## orthorhombic HgZn3Te4 in No. 31, antisite tellurium on the mercury sublattice
r2SCAN+rVV10 with HSE06 band edges results
remark: further charges may be stable
double donor level (2+/+) above E_v: 0.03 eV
double donor level (2+/+) below E_c: 1.62 eV
donor level (+/0) above E_v: 0.23 eV
donor level (+/0) below E_c: 1.42 eV
transition level (0/2-) above E_v: 1.17 eV
transition level (0/2-) below E_c: 0.48 eV

## wurtzite GaN in P63mc, Ga on N's site
HSE06 hybrid DFT results
remark: further charges may be stable
donor level (+/0) above E_v: 2.15 eV
donor level (+/0) below E_c: 1.05 eV
acceptor level (0/-) above E_v: 2.47 eV
acceptor level (0/-) below E_c: 0.73 eV

## tetragonal InGaAs2 in No. 122, magnesium replacing gallium
HSE06 hybrid DFT results
acceptor level (0/-) above E_v: 0.02 eV
acceptor level (0/-) below E_c: 0.84 eV

## alpha-quartz SiO2 in P3221, Mg on Si's site next to Zr on Si's site
r2SCAN meta-GGA results
remark: Mg_Si–Zr_Si(0) has rearranged away from the named sites; the host may rearrange around Mg_Si–Zr_Si(0)
transition level (0/2-) above E_v: 2.70 eV

## diamond cubic silicon, zinc at a substitutional site adjacent to the lithium interstitial
HSE06 hybrid DFT results
remark: at or just beyond a band edge in HSE06
donor level (+/0) above E_v: -0.03 eV
donor level (+/0) below E_c: 1.18 eV

## CdZn4Te4Se in Imm2, F on Te's site, site 4d at 0 0.3 0.28
r2SCAN+rVV10 with HSE06 band edges results
transition level (+/-) above E_v: 1.32 eV
transition level (+/-) below E_c: 0.71 eV

## orthorhombic sodium gallate (NaGaO2) in No. 33, hydrogen interstitial
DD-RSH-CAM results
transition level (+/-) above E_v: 5.98 eV
transition level (+/-) below E_c: 0.97 eV

## IrV3O9 in C2/c, Ir on V's site, site 4e at 0 0.47 0.25
r2SCAN with HSE06 band edges results
remark: further charges may be stable
acceptor level (0/-) above E_v: 1.18 eV
acceptor level (0/-) below E_c: 0.49 eV
double acceptor level (-/2-) above E_v: 1.62 eV
double acceptor level (-/2-) below E_c: 0.05 eV